[r2SCAN shifted to the HSE06 gap] AgF3 (Pnma): static index of refraction (electronic only) = 3.09, clamped-ion dielectric permittivity ε(∞) = 9.52, optical constant n at 589 nm = 4.92, zero-frequency electronic birefringence Δn(0) = 0.074, birefringence Δn at 589 nm = 0.156, E_onset (direct absorption, α = 1/μm) = 2.35 eV
[r2SCAN+rVV10 shifted to the HSE06 gap] triclinic C8H14F2O5 (P-1, #2): static index of refraction (electronic only) = 1.53, clamped-ion dielectric permittivity ε(∞) = 2.34, optical constant n at 589 nm = 1.54, zero-frequency electronic birefringence Δn(0) = 0.025, birefringence Δn at 589 nm = 0.025, Abbe no. = 82
[r2SCAN shifted to the HSE06 gap] K3NbF8 (P63mc): static index of refraction (electronic only) = 1.50, clamped-ion dielectric permittivity ε(∞) = 2.26, optical constant n at 589 nm = 1.52, zero-frequency electronic birefringence Δn(0) = 0.009, birefringence Δn at 589 nm = 0.009, Abbe no. = 67
[r2SCAN+rVV10 shifted to the HSE06 gap] tetragonal Fr2PCl5 (I4mm, #107): static index of refraction (electronic only) = 1.83, clamped-ion dielectric permittivity ε(∞) = 3.33, optical constant n at 589 nm = 1.88, zero-frequency electronic birefringence Δn(0) = 0.169, birefringence Δn at 589 nm = 0.209, Abbe no. = 20
[r2SCAN+rVV10 shifted to the HSE06 gap] monoclinic BaSrTiS4 (barium strontium titanium sulfide) (P2_1/m, #11): static index of refraction (electronic only) = 2.29, clamped-ion dielectric permittivity ε(∞) = 5.24, optical constant n at 589 nm = 2.43, zero-frequency electronic birefringence Δn(0) = 0.023, birefringence Δn at 589 nm = 0.033, Abbe no. = 11
[r2SCAN shifted to the HSE06 gap] LaCuF5 (C2/c): static index of refraction (electronic only) = 1.47, clamped-ion dielectric permittivity ε(∞) = 2.16, optical constant n at 589 nm = 1.48, zero-frequency electronic birefringence Δn(0) = 0.044, birefringence Δn at 589 nm = 0.049, Abbe no. = 70
[r2SCAN shifted to the HSE06 gap] monoclinic MgAl2B28 (magnesium aluminum boride) (Cm, #8): static index of refraction (electronic only) = 3.05, clamped-ion dielectric permittivity ε(∞) = 9.29, optical constant n at 589 nm = 3.40, zero-frequency electronic birefringence Δn(0) = 0.077, birefringence Δn at 589 nm = 0.187, E_onset (direct absorption, α = 1/μm) = 1.80 eV
[r2SCAN+rVV10 shifted to the HSE06 gap] trigonal MnS2 (manganese sulfide) (P-3m1, #164): static index of refraction (electronic only) = 3.79, clamped-ion dielectric permittivity ε(∞) = 14.3, optical constant n at 589 nm = 4.12, zero-frequency electronic birefringence Δn(0) = 0.961, birefringence Δn at 589 nm = 0.750, E_onset (direct absorption, α = 1/μm) = 1.13 eV [experiment: MnS2 (hauerite, Pa-3): refractive index = 2.69 (at 671 nm); MnS2 (hauerite, pyrite type, Pa-3): electronic permittivity = 6.139 (infrared spectrum)]
[r2SCAN shifted to the HSE06 gap] orthorhombic PrDyS3 (praseodymium dysprosium sulfide) (Pnma, #62): static index of refraction (electronic only) = 2.63, clamped-ion dielectric permittivity ε(∞) = 6.91, optical constant n at 589 nm = 2.84, zero-frequency electronic birefringence Δn(0) = 0.046, birefringence Δn at 589 nm = 0.041, E_onset (direct absorption, α = 1/μm) = 2.34 eV
[r2SCAN shifted to the HSE06 gap] melilite-type Er2Be2GeO7: static index of refraction (electronic only) = 1.83, clamped-ion dielectric permittivity ε(∞) = 3.33, optical constant n at 589 nm = 1.85, zero-frequency electronic birefringence Δn(0) = 0.029, birefringence Δn at 589 nm = 0.031, Abbe no. = 59
[r2SCAN+rVV10 shifted to the HSE06 gap] monoclinic AgPbICl2 (P2_1/m, #11): static index of refraction (electronic only) = 2.22, clamped-ion dielectric permittivity ε(∞) = 4.91, optical constant n at 589 nm = 2.33, zero-frequency electronic birefringence Δn(0) = 0.094, birefringence Δn at 589 nm = 0.119, Abbe no. = 14
[r2SCAN+rVV10 shifted to the HSE06 gap] trigonal NaScSnCl6 (sodium scandium tin chloride) (P-31c, #163): static index of refraction (electronic only) = 1.94, clamped-ion dielectric permittivity ε(∞) = 3.75, optical constant n at 589 nm = 2.01, zero-frequency electronic birefringence Δn(0) = 0.008, birefringence Δn at 589 nm = 0.005, Abbe no. = 17
[r2SCAN+rVV10 shifted to the HSE06 gap] TlBaNpS4 (I4mm): static index of refraction (electronic only) = 2.71, clamped-ion dielectric permittivity ε(∞) = 7.37, optical constant n at 589 nm = 3.00, zero-frequency electronic birefringence Δn(0) = 0.255, birefringence Δn at 589 nm = 0.392, E_onset (direct absorption, α = 1/μm) = 1.54 eV
[r2SCAN shifted to the HSE06 gap] Li5SbO5 (C2/m): static index of refraction (electronic only) = 1.71, clamped-ion dielectric permittivity ε(∞) = 2.93, optical constant n at 589 nm = 1.73, zero-frequency electronic birefringence Δn(0) = 0.008, birefringence Δn at 589 nm = 0.008, Abbe no. = 47
[r2SCAN+rVV10 shifted to the HSE06 gap] orthorhombic Ba2PmInS5 (barium promethium indium sulfide) (Cmc2_1, #36): static index of refraction (electronic only) = 2.33, clamped-ion dielectric permittivity ε(∞) = 5.44, optical constant n at 589 nm = 2.46, zero-frequency electronic birefringence Δn(0) = 0.044, birefringence Δn at 589 nm = 0.055, E_onset (direct absorption, α = 1/μm) = 2.73 eV
[r2SCAN+U shifted to the HSE06 gap] Sr2CrHfO6 (I4/m): static index of refraction (electronic only) = 2.16, clamped-ion dielectric permittivity ε(∞) = 4.66, optical constant n at 589 nm = 2.26, zero-frequency electronic birefringence Δn(0) = 0.155, birefringence Δn at 589 nm = 0.241, E_onset (direct absorption, α = 1/μm) = 2.71 eV
[r2SCAN shifted to the HSE06 gap+SOC] orthorhombic PbLuAuS3 (lead lutetium gold sulfide) (Cmcm, #63): static index of refraction (electronic only) = 2.98, clamped-ion dielectric permittivity ε(∞) = 8.88, optical constant n at 589 nm = 3.67, zero-frequency electronic birefringence Δn(0) = 0.164, birefringence Δn at 589 nm = 0.524, E_onset (direct absorption, α = 1/μm) = 2.04 eV
[r2SCAN+rVV10 shifted to the HSE06 gap] rhombohedral AlSiTe (R-3m, #166): static index of refraction (electronic only) = 2.90, clamped-ion dielectric permittivity ε(∞) = 8.41, optical constant n at 589 nm = 3.22, zero-frequency electronic birefringence Δn(0) = 0.158, birefringence Δn at 589 nm = 0.196, E_onset (direct absorption, α = 1/μm) = 2.68 eV
[r2SCAN+U shifted to the HSE06 gap] elpasolite-type (NH4)2NaFeF6: static index of refraction (electronic only) = 1.46, clamped-ion dielectric permittivity ε(∞) = 2.15, optical constant n at 589 nm = 1.48, Abbe no. = 60, E_onset (direct absorption, α = 1/μm) = 6.40 eV, theoretical energy difference ΔE (absorption onset minus band gap) = 1.16 eV
[r2SCAN+rVV10 shifted to the HSE06 gap] C15H14BrN2O3V (Pc): static index of refraction (electronic only) = 1.87, clamped-ion dielectric permittivity ε(∞) = 3.50, optical constant n at 589 nm = 1.94, zero-frequency electronic birefringence Δn(0) = 0.220, birefringence Δn at 589 nm = 0.276, Abbe no. = 15
[r2SCAN shifted to the HSE06 gap] Zn4B2S6O25 (P-3): static index of refraction (electronic only) = 1.64, clamped-ion dielectric permittivity ε(∞) = 2.70, optical constant n at 589 nm = 1.66, zero-frequency electronic birefringence Δn(0) = 0.019, birefringence Δn at 589 nm = 0.019, Abbe no. = 82
[r2SCAN shifted to the HSE06 gap+SOC] hexagonal KPb2(CO3)2F (P6_3/mmc, #194): static index of refraction (electronic only) = 1.91, clamped-ion dielectric permittivity ε(∞) = 3.67, optical constant n at 589 nm = 1.96, zero-frequency electronic birefringence Δn(0) = 0.224, birefringence Δn at 589 nm = 0.247, Abbe no. = 26
[r2SCAN shifted to the HSE06 gap] hexagonal Ca3Ge4 (calcium germanide) (P6_3/m, #176): static index of refraction (electronic only) = 4.43, clamped-ion dielectric permittivity ε(∞) = 19.6, optical constant n at 589 nm = 4.10, zero-frequency electronic birefringence Δn(0) = 0.205, birefringence Δn at 589 nm = 0.200, E_onset (direct absorption, α = 1/μm) = 0.86 eV
[r2SCAN+rVV10 shifted to the HSE06 gap] trigonal C6H18Cl2N18NiO4 (P3, #143): static index of refraction (electronic only) = 1.67, clamped-ion dielectric permittivity ε(∞) = 2.80, optical constant n at 589 nm = 1.69, zero-frequency electronic birefringence Δn(0) = 0.055, birefringence Δn at 589 nm = 0.059, Abbe no. = 55